Task: estimate the r2SCAN ΔSCF on r2SCAN+rVV10 geometries result for a surface Hf atom (bonded to 6 O; 0.9 Å below the adsorbate-free surface's top heavy atom) beside intact adsorbed SiF4 on bare, unpassivated (001) surface of the monoclinic polymorph of HfO<sub>2</sub> (θ = 0.95 nm⁻²) (remark: its lab check passed, but had no case like this; the surface is metastable, as it has a lower form; at best metastable, as a reacted form is lower; a bond of the surface opens; less sure for a transition metal in a compound).
Answer: XPS chemical shift of Hf 4f7/2 from the substrate component 0.12 eV, Hf 4f7/2 BE shift from the substrate line (initial-state part only) -0.06 eV and screening component of the substrate-referenced hafnium 4f7/2 binding-energy shift 0.18 eV